Simulation summary

Formula & Space group & Case & Functional & Result \\
\hline
TiHfGe2Si2 & No. 22 & - & DFT-PBEsol & computed energy band gap 0.00 eV \\
Zn2Hg6SeSTe6 & R3m & - & DFT-PBEsol & unit-cell parameter a 8.885 angstrom; cell parameter along the c axis 21.70 angstrom; density ρ 7.425 g/cm³; mean nearest-neighbour (NN) spacing 2.595 angstrom; average nearest-neighbor distance for zinc atoms 2.393 angstrom \\
Mg7ZnO8 & No. 12 & V_O (q = 0) (site 4 of 4), supercell size: 32 atoms & PBE0@PBE & computed maximum bandgap in the neighbourhood of the Fermi energy 4.232 eV; computed ε(lowest unoccupied) − ε(highest occupied) 4.232 eV \\
molybdenum mononitride (MoN) & No. 194 & (10-10) facet, film thickness 5.0 Å & PET-OMat-S (machine-learned potential) & γ_surf 1.56 J m-2 \\
VCr2O6 & P42/mnm & (001) surface, 8.6 Å film & DFT-PBEsol & largest local magnetic moment (spin contribution) 2.169 μ_B \\
L12 TaCo3 & Pm-3m & (111) surface, 6.2 Å film & PET-OMat-S (machine-learned potential) & γ_surf 2.44 J m-2 \\
Ca3NAs & Pnma & (001) surface, 13.3 Å film & PBE+D3(BJ) & valence band maximum below the vacuum level 2.00 eV \\
AgCuAl2 & No. 160 & (11-20) facet, film thickness 8.6 Å & DFT-r2SCAN & WF 4.11 eV \\